Computed values

La2BiCuS5 (space group Pnma, orthorhombic)
functional: r2SCAN
mean Bader charge (La): 1.92 e
mean Bader charge (Bi): 1.37 e
mean Bader charge (Cu): 0.48 e
mean Bader charge (S): -1.14 e

Fr2AmB2O7 (space group C2/c, monoclinic)
functional: r2SCAN
mean Bader charge (Fr): 0.91 e
mean Bader charge (Am): 2.64 e
mean Bader charge (B): 2.41 e
mean Bader charge (O): -1.33 e

Tm3PbC (space group Pm-3m)
functional: r2SCAN
mean Bader charge (Tm): 1.48 e
mean Bader charge (Pb): -2.11 e
mean Bader charge (C): -2.33 e

Ba4SbPCl2 (space group P2/m)
functional: r2SCAN+rVV10
mean Bader charge (Ba): 1.37 e
mean Bader charge (Sb): -1.80 e
mean Bader charge (P): -1.91 e
mean Bader charge (Cl): -0.89 e

Ti2Fe3Ge (space group P6_3/mmc, hexagonal)
functional: r2SCAN
mean Bader charge (Ti): 1.28 e
mean Bader charge (Fe): -0.53 e
mean Bader charge (Ge): -0.98 e

Mn3RhPt4 (space group Cmmm, orthorhombic)
functional: r2SCAN
mean Bader charge (Mn): 0.99 e
mean Bader charge (Rh): -0.12 e
mean Bader charge (Pt): -0.71 e

C6H6MnN4S2 (space group P2_1/c, monoclinic)
functional: r2SCAN+rVV10
mean Bader charge (Mn): 1.56 e
mean Bader charge (C): 0.51 e
mean Bader charge (N): -1.44 e
mean Bader charge (H): 0.12 e
mean Bader charge (S): 0.22 e

RbBePO4 (space group Pna2_1, orthorhombic)
functional: r2SCAN
mean Bader charge (Rb): 0.89 e
mean Bader charge (Be): 1.78 e
mean Bader charge (P): 3.91 e
mean Bader charge (O): -1.64 e

Y3ScRh (space group C2/m)
functional: r2SCAN
mean Bader charge (Y): 0.81 e
mean Bader charge (Sc): 0.65 e
mean Bader charge (Rh): -3.09 e

Ba2NiAsN (space group P4/mmm)
functional: r2SCAN
mean Bader charge (Ba): 1.31 e
mean Bader charge (Ni): 0.19 e
mean Bader charge (As): -1.42 e
mean Bader charge (N): -1.39 e

Ca3Pt7Ga2 (space group R-3m, rhombohedral)
functional: r2SCAN
mean Bader charge (Ca): 1.44 e
mean Bader charge (Pt): -0.81 e
mean Bader charge (Ga): 0.66 e

Ti6Ni5Pd (space group C2/m)
functional: r2SCAN
mean Bader charge (Ti): 1.29 e
mean Bader charge (Ni): -1.25 e
mean Bader charge (Pd): -1.46 e

Mg8Pt (space group I4/mmm, tetragonal)
functional: r2SCAN
mean Bader charge (Pt): -5.55 e

Au3Al2 (space group Pnma)
functional: r2SCAN
mean Bader charge (Au): -1.30 e
mean Bader charge (Al): 1.96 e

SrCa2Cu2Si2 (space group R-3m, rhombohedral)
functional: r2SCAN
mean Bader charge (Sr): 1.40 e
mean Bader charge (Ca): 1.27 e
mean Bader charge (Cu): -0.61 e
mean Bader charge (Si): -1.36 e

ScMnCoB2 (space group I-4m2, tetragonal)
functional: r2SCAN
mean Bader charge (Sc): 1.64 e
mean Bader charge (Mn): 0.43 e
mean Bader charge (Co): -0.23 e
mean Bader charge (B): -0.92 e